Computed values

compound, symmetry, functional, refractive index at long wavelengths, electronic permittivity, refractive index at 589 nm, birefringence at long wavelengths, birefringence at 589 nm, Abbe number
monoclinic CaCd₅Cl₁₂, C2/m, r²SCAN+rVV10 shifted to the HSE06 gap, 1.82, 3.30, 1.85, 0.040, 0.042, 38
RbZnSbBr6, P312, r²SCAN+rVV10 shifted to the HSE06 gap, 2.03, 4.10, 2.13, 0.066, 0.082, 13